Computed values

formula, case, theory, remark, result
"antipolar orthorhombic (Pbca) ZrO2 with Ce on 6.25% of the cation sites, with the dopants filling adjacent cation planes in turn, normal to the polar phase's c axis", "stress-free, Zr30Ce2O64 cell", r2SCAN+rVV10, -, ECN of Ce 6.8; average bond length lav of Ce 2.263 Å; ECN of Zr 6.8; average bond length lav of Zr 2.152 Å; ECN of O 3.4; average bond length lav of O 2.155 Å
antipolar Pbca Hf0.5Zr0.5O2 co-doped with 12.5% La and 6.25% Ce on the cation sublattice and charge-compensated by 3.12% vacancies on the O sublattice, "σ = 0, single SQS configuration, Hf13Zr13La4Ce2O62", r2SCAN+rVV10, the antipolar phase is strongly distorted, ECN of Ce 7.4; average bond length lav of Ce 2.324 Å; ECN of O 3.3; average bond length lav of O 2.165 Å
Ce-doped monoclinic HfO2 (P21/c) with 12.5% of the cations substituted and the dopants clustered on neighboring sites, "Hf28Ce4O64 supercell, zero stress", r2SCAN+rVV10, -, ECN of Ce 6.7; average bond length lav of Ce 2.250 Å; ECN of Hf 6.7; average bond length lav of Hf 2.132 Å; ECN of O 3.4; average bond length lav of O 2.144 Å
"Hf0.25Zr0.75O2, tetragonal, S.G. P42/nmc, 3.12% of cation sites occupied by Ce", "σ = 0, single SQS configuration, Zr24Hf7CeO64", r2SCAN+rVV10, -, ECN of Ce 7.6; average bond length lav of Ce 2.290 Å; ECN of Zr 6.7; average bond length lav of Zr 2.156 Å; ECN of Hf 6.6; average bond length lav of Hf 2.142 Å
Pca2₁ HfO2 with 6.25% Ce on the cation sites, "coherent with the (001) plane of the polar phase at 0% biaxial strain, in its own most stable orientation, one SQS supercell (Hf30Ce2O64)", r2SCAN+rVV10, -, ECN of Ce 6.7; average bond length lav of Ce 2.261 Å; ECN of Hf 6.8; average bond length lav of Hf 2.134 Å; ECN of O 3.4; average bond length lav of O 2.138 Å
Pca2₁ Hf0.5Zr0.5O2 with 12.5% Ce on the cation sites, "(111) layer biaxially strained by -2%, one Hf14Zr14Ce4O64 quasirandom cell, no configurational averaging", r2SCAN+rVV10, -, ECN of Ce 6.8; average bond length lav of Ce 2.260 Å; ECN of Hf 6.7; average bond length lav of Hf 2.123 Å; ECN of Zr 6.7; average bond length lav of Zr 2.136 Å
Pca2₁ ZrO2 with 12.5% Ce on the cation sites, "(111) layer biaxially strained by 0%, one Zr28Ce4O64 quasirandom cell, no configurational averaging", r2SCAN+rVV10, -, ECN of Ce 6.8; average bond length lav of Ce 2.273 Å; ECN of Zr 6.7; average bond length lav of Zr 2.151 Å; ECN of O 3.4; average bond length lav of O 2.161 Å